Calculated properties

At the r²SCAN, from the optical spectrum level, Cu₁₂Al₁₇ (#217) (wavelength: 1240, thickness: 10) shows a plasma energy of the free electrons of 5.59 eV. At the r²SCAN, from the optical spectrum level, Pt₂Al₃Ge (#62) shows a plasma energy of the free electrons of 6.04 eV. At the r²SCAN, from the optical spectrum level, CaCu6O8 (Fm-3m) shows a plasma energy of the free electrons of 1.46 eV. According to r²SCAN, from the optical spectrum, Ta₂Zn₃Al₁₄Ge (#129) has a plasma energy of the free electrons of 5.11 eV. According to r²SCAN, from the optical spectrum, Ta₂Zn₃Ga₁₄Ge (#166) has a plasma energy of the free electrons of 5.47 eV. According to r²SCAN, from the optical spectrum, BaSeF (C2/m) has a plasma energy of the free electrons of 3.36 eV. At the PBEsol, from the optical spectrum level, Ho₅In₃Al (#193) (wavelength: 633, thickness: 10) shows a plasma energy of the free electrons of 1.86 eV. At the r²SCAN, from the optical spectrum level, ZnSc₈Hf₆N₁₅ (#160) shows a plasma energy of the free electrons of 4.38 eV.